Calculated properties

C₄H₆O₄Zn [P2₁/c]
functional: hybrid DFT (HSE06)
calculated monolayer band gap: 6.76 eV

cubic GaAs, As_Ga–Cu_Ga center
functional: hybrid DFT (HSE06)
donor level (0/+) above Ev: 0.05 eV
donor level (0/+) below Ec: 1.30 eV
acceptor level (-/0) above Ev: 1.04 eV
acceptor level (-/0) below Ec: 0.31 eV

C₇H₆CuMo₂N₄O₇ [P1̄], (102)-oriented surface, outermost layer O, subsurface O and OH
functional: r2SCAN+rVV10
offset of occupied surface levels above the VB edge: 0.15 eV
average surface stress (fxx + fyy)/2 (positive in tension): -0.2 N/m

majindeite (Mg₂Mo₃O₈), Mgᵢ
functional: r2SCAN with HSE06 band edges
remark: further charges may be stable
unpaired-electron count n_unp at a net charge of +2: 0.00
unpaired-electron count n_unp at a net charge of +1: 1

Tb₂Ti₂O₅S₂ [I4/mmm], hole self-trapping
functional: DFT (r2SCAN)
remark: no self-trapped carrier was found
EST: 0.00 eV

hexagonal BaTiO₃, (101̄2)-oriented surface, outermost layer 2 O, subsurface BaO (out of Ba₄O₄), Ti and O, from the bulk band edges
functional: hybrid DFT (HSE06)
ionisation energy: 6.7 eV

Ba₂TiSi₂O₈ [P4bm], neutral Vac_O, site 4c at 0.37 0.87 0.79, O-rich
functional: DFT (r2SCAN)
formation energy: 5.7 eV

BaSr₂Mn₂Si₄O₁₄ [C2], (100)-oriented surface, outermost layer half a plane of BaMn₂, subsurface 2 O
functional: r2SCAN+U
offset of occupied surface levels above the VB edge: 0.53 eV
offset of the empty surface band minimum below the bulk CBM: 0.74 eV
average surface stress (fxx + fyy)/2 (positive in tension): -0.8 N/m

α-PbO2-type ZnF₂, (011)-oriented surface, outermost layer F, subsurface Zn, from the bulk band edges
functional: hybrid DFT (HSE06)
ionisation energy: 9.5 eV

stannite Cu₂CdSiTe₄, (101)-oriented surface, outermost layer half a plane of Cd, subsurface Te, from the bulk band edges
functional: r2SCAN+rVV10
electron affinity (EA): 4.0 eV

AlB2-type TaB₂, dilute Sr_Ta
functional: DFT (r2SCAN)
E_sol at the solubility limit: 2.76 eV
volume change: 9.3 Å³ per solute atom
maximum binding energy between the solute and a neighbouring vacancy: -0.53 eV

CaCo2F6 [P-31m], (10-11) surface, ending in F over F and Co
functional: r2SCAN+U
surface energy: 0.6 J/m²

BiSb2 [Cm]
functional: r2SCAN+rVV10
layer exfoliation energy: 25.4 meV Å⁻²
energy cost per atom of exfoliating a layer: 212 meV/atom
exfoliation energy of the unrelaxed monolayer: 33.6 meV Å⁻²

ScOCl [Pmmn], S on Cl's site
functional: r2SCAN+rVV10 with HSE06 band edges
donor level (0/+) above Ev: 1.81 eV
donor level (0/+) below Ec: 4.19 eV
acceptor level (-/0) above Ev: 2.71 eV
acceptor level (-/0) below Ec: 3.29 eV

Mg₂CdO₃ [Cc], (331̄)-oriented surface, outermost layer O, subsurface Mg₂CdO
functional: DFT (r2SCAN)
average surface energy of the two slab faces: 1.32 J/m²
offset of occupied surface levels above the VB edge: 0.33 eV
half the trace of the mean surface stress tensor (tensile positive): -0.8 N/m

Cu₂CdSiTeSe₃ [Cm], Mg_Cu, in the growth that favours it most
functional: r2SCAN with HSE06 band edges
defect formation enthalpy with the Fermi energy at midgap: 0.80 eV